DFT results

According to r2SCAN+rVV10, the reaction N-H* + HfCl4 → N-HfCl3* + HCl at a full inhibitor layer of benzoic acid (bound by PhCOOH + NH2* → C7H5O2* + NH3; 4.3 per nm²), less one molecule per cell, on amorphous Si3N4 with 4.3 NH2 and 4.3 NH per nm² (1.16 nm² cell) (remark: one patch of a glass that a learned potential made; the slab has a lower form) has a Bader partial charge on the reacting N atom in the transition-state structure of -2.14 e, a Bader partial charge on the reacting H atom in the transition-state structure of 0.35 e, a Bader partial charge on the reacting Hf atom in the transition-state structure of 2.51 e and a Bader partial charge on the reacting Cl atom in the transition-state structure of -0.40 e.

According to r2SCAN+rVV10, the reaction SiH4(g) → SiH3* + H* (dissociative adsorption; SiH3 goes to the N atom and H to the Al atom) at two bonded surface atoms (bare Al and bare N) on clean AlN(11-20) (1.07 nm² cell) has a q_Bader of the reacting N atom at the TS of -2.46 e, a q_Bader of the reacting Al atom at the TS of 2.43 e, a q_Bader of the reacting Si atom at the TS of 2.86 e and a q_Bader of the reacting H atom at the TS of -0.71 e.

At the r2SCAN+rVV10 level, the reaction SiH4(g) → SiH3* + H* (dissociative adsorption; SiH3 goes to the N atom and H to the Ga atom) at two bonded surface atoms (bare Ga and bare N) on clean GaN (11-20) facet (1.14 nm² surface cell) shows a q_Bader of the reacting N atom at the TS of -1.79 e, a q_Bader of the reacting Ga atom at the TS of 1.57 e, a q_Bader of the reacting Si atom at the TS of 2.84 e and a q_Bader of the reacting H atom at the TS of -0.68 e.